crystal  symmetry  system  functional  result
Al<sub>2</sub>Ti  Fm-3m  -  GGA-PBE  formation energy 0.2 eV/atom
CuPt-type Ga<sub>0.5</sub>In<sub>0.5</sub>As  -  (11-20) face, 6.2 Å thick film  r²SCAN  mean distance to the nearest neighbour 2.491 Å; distance between the film's outermost nuclei 4.812 Å; shortest distance between two atoms 2.426 Å